compound; case; functional; remark; bond dissociation energy (BDE) at 0 K [eV]
reaction SnClBr(g) → SnBr(g) + Cl(g); -; CCSD(T)//ωB97X-D3(BJ); not checked against measurements; 3.85
the gas-phase dissociation C2H5Br → C2H5 + Br; parent molecule: bromoethane; ωB97M-V//ωB97X-D3(BJ); not checked against measurements; 2.91
gas-phase dissociation Ru(allyl)Cl(CO) → RuCl(CO) + allyl; -; r2SCAN-D4//ωB97X-D3(BJ); "not checked against measurements; a ground state's spin is unsure"; 3.33
gas-phase dissociation Nb(O)Me3 → Nb(O)Me2 + CH3; -; PBE0-D3(BJ)//ωB97X-D3(BJ); not checked against measurements; 3.04
reaction SiCl3I(g) → SiCl3(g) + I(g); -; B2GP-PLYP-D3(BJ)//ωB97X-D3(BJ); not checked against measurements; 3.07
gas-phase dissociation GaMe(nPr) → GaMe + nPr; -; ωB97M-V//ωB97X-D3(BJ); not checked against measurements; 1.17
the gas-phase dissociation Zr(MeCp)2Me(OMe) → Zr(MeCp)2Me + OCH3; -; ωB97M-V//ωB97X-D3(BJ); not checked against measurements; 4.33
gas-phase dissociation Ru(CO)2(PMe3) → Ru(CO)(PMe3) + CO; -; ωB97M-V//ωB97X-D3(BJ); "not checked against measurements; a ground state's spin is unsure"; 1.79